LaYO3 (C2/m) by DFT (r2SCAN) → mean distance from La to its 7 nearest neighbours 2.487 Å